{"compound": "rhombohedral Sr-Li-Cu compound SrLiCu2", "space_group": "R-3m, #166", "method": "PBEsol", "second-order elastic constant C33 [GPa]": 71.88, "second-order elastic constant C44 [GPa]": 14.89, "orientationally averaged unscreened plasma frequency [eV]": 4.582, "bare in-plane plasma frequency ω_p,ab [eV]": 4.963, "c-axis unscreened plasma energy [eV]": 3.705, "direction-averaged ρλ [10⁻¹⁶ Ω m²]": 16.76}
{"compound": "tetragonal barium aluminum gallium silicide (BaAlGa2Si)", "space_group": "I4mm, #107", "method": "HSE06", "second-order elastic constant C33 [GPa]": 113.4, "second-order elastic constant C44 [GPa]": 52.54, "ω_max(Γ) of the simulation cell [cm^-1]": 359.9, "excess enthalpy over a mechanical mixture of I4mm BaGa3Si and I4mm BaAl3Si [meV/atom]": 2.893, "Poisson's ratio ν_H in the Hill approximation": 0.256, "v_L (polycrystal) [km/s]": 4.559}
{"compound": "Nb2BP", "space_group": "P63/mmc", "method": "HISS", "second-order elastic constant C33 [GPa]": 462.1, "second-order elastic constant C44 [GPa]": 230.4, "Poisson's ratio ν_H in the Hill approximation": 0.217, "v_L (polycrystal) [km/s]": 8.180, "polycrystalline shear wave velocity [km/s]": 4.919, "Debye characteristic temperature from elastic data [K]": 675.0}
{"compound": "trigonal RbAlAsH", "space_group": "P3m1, #156", "method": "PBEsol", "second-order elastic constant C33 [GPa]": 40.80, "second-order elastic constant C44 [GPa]": 21.56, "Poisson's ratio ν_H in the Hill approximation": 0.240, "v_L (polycrystal) [km/s]": 4.297, "polycrystalline shear wave velocity [km/s]": 2.513, "Debye characteristic temperature from elastic data [K]": 293.6}
{"compound": "Rb2CdF2Br2", "space_group": "I4/mmm", "method": "HSE06", "second-order elastic constant C33 [GPa]": 24.21, "second-order elastic constant C44 [GPa]": 5.09, "Poisson's ratio ν_H in the Hill approximation": 0.275, "v_L (polycrystal) [km/s]": 2.758, "polycrystalline shear wave velocity [km/s]": 1.536, "Debye characteristic temperature from elastic data [K]": 171.0}
{"compound": "tetragonal copper tin phosphide (CuSnP2)", "space_group": "I-42d, #122", "method": "PBEsol", "second-order elastic constant C33 [GPa]": 107.0, "second-order elastic constant C44 [GPa]": 28.73, "Poisson's ratio ν_H in the Hill approximation": 0.394}
{"compound": "tetragonal Zr-Nb-Au compound Zr5NbAu2", "space_group": "P-4m2, #115", "method": "PBEsol", "second-order elastic constant C33 [GPa]": 279.0, "second-order elastic constant C44 [GPa]": 53.64, "Poisson's ratio ν_H in the Hill approximation": 0.295, "v_L (polycrystal) [km/s]": 4.816, "polycrystalline shear wave velocity [km/s]": 2.598, "Debye characteristic temperature from elastic data [K]": 319.8}
{"compound": "rhombohedral MgAl2B2O7", "space_group": "R32, #155", "method": "PBEsol", "second-order elastic constant C33 [GPa]": 205.7, "second-order elastic constant C44 [GPa]": 15.69, "Poisson's ratio ν_H in the Hill approximation": 0.339}
{"compound": "tetragonal Mg-Sc-Ru compound Mg3Sc2Ru", "space_group": "P4/mmm, #123", "method": "PBEsol", "second-order elastic constant C33 [GPa]": 57.70, "second-order elastic constant C44 [GPa]": 49.04, "Poisson's ratio ν_H in the Hill approximation": 0.260, "v_L (polycrystal) [km/s]": 5.377, "polycrystalline shear wave velocity [km/s]": 3.064, "Debye characteristic temperature from elastic data [K]": 370.0}
{"compound": "trigonal ordered Ga0.5Al0.5As", "space_group": "P3m1, #156", "method": "PBEsol", "second-order elastic constant C33 [GPa]": 150.2, "second-order elastic constant C44 [GPa]": 32.26, "Poisson's ratio ν_H in the Hill approximation": 0.262, "empirically estimated Vickers hardness [GPa]": 6.043, "v_L (polycrystal) [km/s]": 5.261, "polycrystalline shear wave velocity [km/s]": 2.987}
{"compound": "tetragonal Sc-Li-Zn compound Sc3Li2Zn", "space_group": "P4/mmm, #123", "method": "PBEsol", "second-order elastic constant C33 [GPa]": 55.83, "second-order elastic constant C44 [GPa]": 34.08, "Poisson's ratio ν_H in the Hill approximation": 0.273, "v_L (polycrystal) [km/s]": 5.124, "polycrystalline shear wave velocity [km/s]": 2.861, "Debye characteristic temperature from elastic data [K]": 351.6}
{"compound": "CsAg2YCl6", "space_group": "R-3", "method": "PBEsol", "second-order elastic constant C33 [GPa]": 21.44, "second-order elastic constant C44 [GPa]": 3.77, "Poisson's ratio ν_H in the Hill approximation": 0.347, "v_L (polycrystal) [km/s]": 2.470, "polycrystalline shear wave velocity [km/s]": 1.196, "Debye characteristic temperature from elastic data [K]": 126.2}
{"compound": "hexagonal lanthanum yttrium lutetium oxide (La2YLuO6)", "space_group": "P-6m2, #187", "method": "PBEsol", "second-order elastic constant C33 [GPa]": 329.5, "second-order elastic constant C44 [GPa]": 30.14, "ω_max(Γ) of the simulation cell [cm^-1]": 617.3, "excess enthalpy over a mechanical mixture of P-6m2 LaYO3 and P-6m2 LaLuO3 [meV/atom]": 1.671, "Poisson's ratio ν_H in the Hill approximation": 0.343, "v_L (polycrystal) [km/s]": 5.468}
{"compound": "BaMgInSn2", "space_group": "I-4m2", "method": "HSE06", "second-order elastic constant C33 [GPa]": 60.01, "second-order elastic constant C44 [GPa]": 9.23, "Poisson's ratio ν_H in the Hill approximation": 0.344, "v_L (polycrystal) [km/s]": 3.176, "polycrystalline shear wave velocity [km/s]": 1.551, "Debye characteristic temperature from elastic data [K]": 166.4}
{"compound": "CaAlSnH", "space_group": "P3m1", "method": "PBEsol", "second-order elastic constant C33 [GPa]": 52.21, "second-order elastic constant C44 [GPa]": 29.34, "Poisson's ratio ν_H in the Hill approximation": 0.227, "v_L (polycrystal) [km/s]": 4.732, "polycrystalline shear wave velocity [km/s]": 2.812, "Debye characteristic temperature from elastic data [K]": 342.6}
{"compound": "rhombohedral Pt-Au compound Pt3Au2", "space_group": "R-3m, #166", "method": "PBEsol", "second-order elastic constant C33 [GPa]": 321.2, "second-order elastic constant C44 [GPa]": 32.61, "Poisson's ratio ν_H in the Hill approximation": 0.400, "v_L (polycrystal) [km/s]": 3.860, "polycrystalline shear wave velocity [km/s]": 1.575, "Debye characteristic temperature from elastic data [K]": 211.7}
{"compound": "hexagonal hafnium zirconium vanadium nitride (Hf3ZrV2N6)", "space_group": "P-6m2, #187", "method": "PBEsol", "second-order elastic constant C33 [GPa]": 569.6, "second-order elastic constant C44 [GPa]": 107.0, "Poisson's ratio ν_H in the Hill approximation": 0.282, "v_L (polycrystal) [km/s]": 6.657, "polycrystalline shear wave velocity [km/s]": 3.668, "Debye characteristic temperature from elastic data [K]": 556.2}
{"compound": "HfGeSe4", "space_group": "I41/a", "method": "PBEsol", "second-order elastic constant C33 [GPa]": 132.3, "second-order elastic constant C44 [GPa]": 22.91, "Poisson's ratio ν_H in the Hill approximation": 0.349, "v_L (polycrystal) [km/s]": 4.057, "polycrystalline shear wave velocity [km/s]": 1.953, "Debye characteristic temperature from elastic data [K]": 232.4}
{"compound": "tetragonal calcium lutetium aluminum oxide (CaLu2AlO)", "space_group": "P4/mmm, #123", "method": "PBEsol", "second-order elastic constant C33 [GPa]": 150.3, "second-order elastic constant C44 [GPa]": 56.59, "orientationally averaged unscreened plasma frequency [eV]": 3.481, "bare in-plane plasma frequency ω_p,ab [eV]": 3.543, "c-axis unscreened plasma energy [eV]": 3.355, "direction-averaged ρλ [10⁻¹⁶ Ω m²]": 19.12}
{"compound": "tetragonal Pd-Zn compound Pd8Zn", "space_group": "I4/mmm, #139", "method": "PBEsol", "second-order elastic constant C33 [GPa]": 241.7, "second-order elastic constant C44 [GPa]": 90.33, "Poisson's ratio ν_H in the Hill approximation": 0.360, "v_L (polycrystal) [km/s]": 4.859, "polycrystalline shear wave velocity [km/s]": 2.272, "Debye characteristic temperature from elastic data [K]": 313.2}
{"compound": "hexagonal calcium palladium zinc phosphide (Ca2PdZnP2)", "space_group": "P-6m2, #187", "method": "PBEsol", "second-order elastic constant C33 [GPa]": 69.22, "second-order elastic constant C44 [GPa]": 30.47, "orientationally averaged unscreened plasma frequency [eV]": 3.509, "bare in-plane plasma frequency ω_p,ab [eV]": 3.971, "c-axis unscreened plasma energy [eV]": 2.325, "direction-averaged ρλ [10⁻¹⁶ Ω m²]": 20.68}
{"compound": "rhombohedral ZnCN2", "space_group": "R-3m, #166", "method": "PBEsol", "second-order elastic constant C33 [GPa]": 414.7, "second-order elastic constant C44 [GPa]": 10.18, "Poisson's ratio ν_H in the Hill approximation": 0.380}
{"compound": "rhombohedral barium magnesium silicide (Ba2Mg3Si)", "space_group": "R-3m, #166", "method": "HSEsol", "second-order elastic constant C33 [GPa]": 57.21, "second-order elastic constant C44 [GPa]": 22.23, "Poisson's ratio ν_H in the Hill approximation": 0.225, "v_L (polycrystal) [km/s]": 4.103, "polycrystalline shear wave velocity [km/s]": 2.444, "Debye characteristic temperature from elastic data [K]": 263.2}
{"compound": "trigonal NbWS3Se", "space_group": "P3m1, #156", "method": "HSE06+D3(BJ)", "second-order elastic constant C33 [GPa]": 96.24, "second-order elastic constant C44 [GPa]": 20.26, "Poisson's ratio ν_H in the Hill approximation": 0.231}